| Compound | Symmetry | System | Functional | Remark | Result |
|---|---|---|---|---|---|
| bare Mo(110) surface | - | C atom (in CO; bonded to O, and to 3 Mo of the surface) of reacted CO2 (split into O (on Mo) and CO (on Mo)), surface concentration Γ = 0.89 nm⁻² | r2SCAN on r2SCAN+rVV10 geometries | other products may be lower | Bader charge on C in the ground state 0.19 e; C Bader charge (core-hole state, incl. hole charge) -0.43 e; screening electrons gained by the adsorbate with the core hole (Bader count, which overstates charge transfer) 1.10 |
| hydroxylated monoclinic ZrO2 (-111) facet with 4.5 μ-OH groups per nm² | - | C atom (in C6H18N3O3Zr; bonded to 3 H and N; one of 5 alike) of the adsorbed product of the step O-Zr(NMe2)3* + O3 → O-Zr(NMe2)2(NMeCH2-OOOH)* (earlier: Zr(NMe2)4 binds at O-H and loses NMe2 as HNMe2), surface concentration Γ = 0.75 nm⁻² | r2SCAN on r2SCAN+rVV10 geometries | the product may have lower forms | Bader charge on C in the ground state 0.41 e; C Bader charge (core-hole state, incl. hole charge) -0.74 e; screening electrons gained by the adsorbate with the core hole (Bader count, which overstates charge transfer) 0.19; difference between the highest and lowest initial-state C 1s shifts of like atoms 0.57 eV |
| (2×2)-O/Ru(0001) (0.25 ML, hcp hollow) | - | C atom (in C9H9O3Ru; bonded to 2 H, C and Ru; C-C 1.43 Å, C-Ru 2.23 Å) of the adsorbed product of the step Ru(dmbd)(CO)3 → C9H9O3Ru* + H* (Ru(dmbd)(CO)3 dissociates at a C-H bond of one of the diene's methyls; dmbd = 2,3-dimethylbutadiene), surface concentration Γ = 0.99 nm⁻² | r2SCAN on r2SCAN+rVV10 geometries | the product may have lower forms | Bader charge on C in the ground state -0.11 e; C Bader charge (core-hole state, incl. hole charge) -1.20 e; screening electrons gained by the adsorbate with the core hole (Bader count, which overstates charge transfer) 0.81 |
| hydroxylated monoclinic HfO2(-111), with 2.3 terminal OH and 2.3 bridging OH per nm² | - | C atom (bonded to 3 H and N; one of 8 alike) of intact adsorbed Zr(NMe2)4, coverage 0.76 per nm² | r2SCAN on r2SCAN+rVV10 geometries | at best metastable, as a reacted form is lower | Bader charge on C in the ground state 0.32 e; C Bader charge (core-hole state, incl. hole charge) -0.80 e; screening electrons gained by the adsorbate with the core hole (Bader count, which overstates charge transfer) 0.15; difference between the highest and lowest initial-state C 1s shifts of like atoms 0.89 eV |
| pristine NiAl(110) | - | C atom (bonded to 3 H and N; C-N 1.48 Å; one of 5 alike) of intact adsorbed Al(NMe2)3, surface concentration Γ = 1.08 nm⁻² | r2SCAN on r2SCAN+rVV10 geometries | - | Bader charge on C in the ground state 0.28 e; C Bader charge (core-hole state, incl. hole charge) -0.80 e; screening electrons gained by the adsorbate with the core hole (Bader count, which overstates charge transfer) 0.41; difference between the highest and lowest initial-state C 1s shifts of like atoms 0.30 eV |
| p(2×2) asymmetric-dimer reconstruction of clean Si(100) | - | C atom (bonded to H and 2 C, and to Si of the surface; one of 4 alike) of intact adsorbed benzene, surface concentration Γ = 0.85 nm⁻² | r2SCAN on r2SCAN+rVV10 geometries | - | Bader charge on C in the ground state -0.57 e; C Bader charge (core-hole state, incl. hole charge) -1.32 e; screening electrons gained by the adsorbate with the core hole (Bader count, which overstates charge transfer) 0.46; difference between the highest and lowest initial-state C 1s shifts of like atoms 0.14 eV |
| pristine RuAl(110) | - | C atom (in CO; bonded to O, and to Ru of the surface) of reacted Co(CO)3(NO) (split into C2CoNO3 (on Al and Ru) and CO (on Ru)), surface concentration Γ = 1.00 nm⁻² | r2SCAN on r2SCAN+rVV10 geometries | other products may be lower | Bader charge on C in the ground state 0.91 e; C Bader charge (core-hole state, incl. hole charge) 0.23 e; screening electrons gained by the adsorbate with the core hole (Bader count, which overstates charge transfer) 1.10 |
| pristine (001) facet of C54-type TiSi2 | - | C atom (bonded to 2 O and C, and to Si of the surface) of intact adsorbed acetic acid, surface concentration Γ = 0.64 nm⁻² | r2SCAN on r2SCAN+rVV10 geometries | the thin slab distorts; the surface is metastable, as it has a lower form | Bader charge on C in the ground state 0.37 e; C Bader charge (core-hole state, incl. hole charge) -0.29 e; screening electrons gained by the adsorbate with the core hole (Bader count, which overstates charge transfer) 0.48 |
| 4H-SiC | P63mc | B on Si's site next to a vacancy of C, 4H polytype, charge +1, on the C site with 4 Si at 1.88 to 1.90 Å and the Si site with 4 C at 1.89 to 1.90 Å, atom: C with 1 B at 1.64 Å and 3 Si at 1.91 to 1.92 Å, 1.6 Å from the defect | r2SCAN meta-GGA | the vacancy's electrons may be shared out unevenly | ground-state Bader charge of C -2.61 e; C Bader charge variation ΔQ with respect to the perfect lattice 0.12 e |
| bare Ir(111) | - | C atom (in C14H17Ru; bonded to H and C, and to 2 Ir of the surface) of reacted Ru(EtCp)2 (split into C14H17Ru (on Ir) and H (on Ir)), coverage 0.98 per nm² | r2SCAN on r2SCAN+rVV10 geometries | other products may be lower | Bader charge on C in the ground state -0.21 e; C Bader charge (core-hole state, incl. hole charge) -1.03 e; screening electrons gained by the adsorbate with the core hole (Bader count, which overstates charge transfer) 1.11 |
| hydroxylated α-Al2O3(0001), with 15.3 bridging OH per nm² | - | C atom (in C10H14IrO4; bonded to 3 H and C; one of 4 alike) of the adsorbed product of the step O-H* + Ir(acac)3 → O-Ir(acac)2* + Hacac, coverage 0.73 per nm² | r2SCAN on r2SCAN+rVV10 geometries | the product may have lower forms | Bader charge on C in the ground state 0.01 e; C Bader charge (core-hole state, incl. hole charge) -1.11 e; screening electrons gained by the adsorbate with the core hole (Bader count, which overstates charge transfer) 0.16; difference between the highest and lowest initial-state C 1s shifts of like atoms 0.47 eV |
| α-cristobalite SiO2(101) slab with 4.9 Si-bound CH3 per nm² of surface | - | surface C atom (bonded to 3 H, and to F of the adsorbate; 0.8 Å above the adsorbate-free surface's top heavy atom) beside reacted F2 (split into CH3F (with CH3 from the slab, with no bond to the surface) and F (on Si)), surface concentration Γ = 0.61 nm⁻² | r2SCAN on r2SCAN+rVV10 geometries | other products may be lower | Bader charge on C in the ground state 0.56 e; C Bader charge (core-hole state, incl. hole charge) -0.43 e |